Li2ClF (1 1 0) (P4/mmm), d_slab = 11.8 Å
functional: DFT-PBEsol
electron affinity: 1.10 eV

Al2NP (11-20) (P3m1), d_slab = 5.2 Å
functional: r2SCAN+rVV10
electron affinity: 3.75 eV

InAlPSb (11-20) (P3m1), d_slab = 8.6 Å
functional: DFT-PBE
electron affinity: 3.91 eV

ZrTiO4 (zirconium titanate) (Pmn21), (1 0 0) slab, d_slab = 5.8 Å
functional: DFT-HSE06
electron affinity: 2.89 eV